Computed values

At the r2SCAN+rVV10 level, a neutral O atom on N's site in H/GaN(000-1) (0.75 ML H coverage, 1.05 nm² surface cell) (remark: the polar slab has an unscreened field) shows a mean length of the O atom's bonds to the host (in the top atomic layer (a covered site)) of 2.07 Å, an average O–host bond length for O in the third atomic layer of 2.03 angstrom and a mean length of the O atom's bonds to the host (in the fifth atomic layer) of 2.03 Å.